bare Ru(0001), reaction Ru(EtCp)2 → C14H17Ru* + H* (by C-H scission; Ru(EtCp)2 = bis(ethylcyclopentadienyl)ruthenium) at a full inhibitor layer of methoxytrimethylsilane (bound by SiMe3(OMe) → SiC4H11O* + ½ H2; 2.5 per nm²), 1.57 nm² cell by optB88-vdW//r²SCAN+rVV10 (remark: not checked against measurements; an unconfirmed saddle) => TS energy relative to separated reactants 0.69 eV, reaction barrier from the adsorbed state 1.55 eV, shift of the transition-state energy by the inhibitor, inhibited less uninhibited surface, each at its best site 2.37 eV
organosilicate glass (SiCOH) with CH2 as a quarter of its bridges (modelled as Si32C16O48H32), reaction Si-O + NH3 → Si-NH2 + H-O of one molecule with one Si-O bond, at one 1.62 Å bond picked as typical, with the attacked Si bonded to 4 O, and the leaving O to 2 Si at an angle of 144° to the bond by r²SCAN on r²SCAN+rVV10 geometries (remark: barely checked against measurements; the glass is a bond-switching model; probably about 0.2 eV too low, to judge by coupled cluster on molecules) => transition-state energy relative to the gas-phase molecule and pristine glass 2.15 eV, activation barrier ΔE‡ referenced to the molecule's most stable precursor state at the bond 2.08 eV
a-MoO₃ surface (4.1 OH nm⁻²) representing the native oxide of molybdenum, reaction [C2H5O]* + Hf(NMe2)4 → NMe2* + [C2H5O]Hf(NMe2)3 (Hf(NMe2)4 = tetrakis(dimethylamido)hafnium) at a full inhibitor layer of ethanol (bound by EtOH + OH* → C2H5O* + H2O; 3.4 per nm²), slab cell with a surface area of 1.46 nm² by rev-vdW-DF2//r²SCAN+rVV10 (remark: not checked against measurements; from a constrained structure, not a true saddle; one patch of a glass that a learned potential made) => TS energy relative to separated reactants -1.27 eV, reaction barrier from the adsorbed state 0.05 eV
methylated a-SiO₂ slab modeling SiOCH, bearing 2.8 Si-CH₃ groups and 1.4 OH groups per nm², reaction [C8H18O3P]* + Ru(tmm)(CO)3 → [C8H18O3P]Ru(tmm)(CO)2* + CO (Ru(tmm)(CO)3 = tricarbonyl(trimethylenemethane)ruthenium) at a full inhibitor layer of octylphosphonic acid (bound by OctPO3H2 + OH* → PC8H18O3* + H2O; 0.7 per nm²), slab cell with a surface area of 1.45 nm² by r²SCAN+rVV10 (remark: not checked against measurements; an unconfirmed saddle; one patch of a glass that a learned potential made; the slab may have a lower form) => TS energy relative to separated reactants 1.35 eV, reaction barrier from the adsorbed state 1.98 eV
organosilicate glass (SiCOH) in porous form (methyl:Si = 2:3, cell formula Si₂₇C₁₈O₄₅H₅₄), reaction Si-CH3 + NH3 → Si-NH2 + CH4 of one molecule with one Si-CH3 bond, one typical bond, r = 1.83 Å, θ(Si–C–X) = 110°/110°/112°, nearest neighbors of attacked Si: 3 O and 1 C, of leaving C: 3 H and 1 Si by PBE0-D3(BJ) on r²SCAN+rVV10 geometries (remark: barely checked against measurements; the glass is a bond-switching model; probably about 0.2 eV too low, to judge by coupled cluster on molecules) => transition-state energy relative to the gas-phase molecule and pristine glass 2.09 eV, activation barrier ΔE‡ referenced to the molecule's most stable precursor state at the bond 2.44 eV
amorphous Al₂O₃ with 7.2 OH per 100 Å² of surface, reaction [C2H3O2]* + Mo(cht)(CO)3 → [C2H3O2]Mo(cht)(CO)2* + CO (Mo(cht)(CO)3 = tricarbonyl(cycloheptatriene)molybdenum) at a full inhibitor layer of acetic acid (bound by AcOH + OH* → C2H3O2* + H2O; 5.4 per nm²), slab cell with a surface area of 1.11 nm² by optB88-vdW//r²SCAN+rVV10 (remark: not checked against measurements; an unconfirmed saddle; one patch of a glass that a learned potential made; the reference layer relaxed to a lower form; the slab has a lower form) => TS energy relative to separated reactants 0.81 eV, reaction barrier from the adsorbed state 1.70 eV
bare TiN(100) slab, reaction [C4H12NSi]* + Mo(NMe2)4 → NMe2* + [C4H12NSi]Mo(NMe2)3* (Mo(NMe2)4 = tetrakis(dimethylamido)molybdenum) at a full inhibitor layer of bis(dimethylamino)dimethylsilane (bound by SiMe2(NMe2)2 → SiC4H12N* + C2H6N*; 1.1 per nm²), less one molecule per cell,, slab cell with a surface area of 1.78 nm² by optB88-vdW//r²SCAN+rVV10 (remark: not checked against measurements; from a constrained structure, not a true saddle) => TS energy relative to separated reactants 3.00 eV, reaction barrier from the adsorbed state 5.91 eV
native oxide of Co metal (wurtzite CoO(0001) model, 5.7 bridging OH groups per nm²), reaction MoCl5 → MoCl4* + Cl* at a full inhibitor layer of acetylacetone (enol) (bound by Hacac + OH* → C5H7O2* + H2O; 2.8 per nm²), slab cell with a surface area of 1.40 nm² by optB88-vdW//r²SCAN+rVV10 (remark: not checked against measurements; a higher saddle may lie on the way; from a constrained structure, not a true saddle; its electronic state is in doubt; this method nearly closes the oxide's gap) => TS energy relative to separated reactants -2.26 eV, reaction barrier from the adsorbed state 1.03 eV, shift of the transition-state energy by the inhibitor, inhibited less uninhibited surface, each at its best site 1.69 eV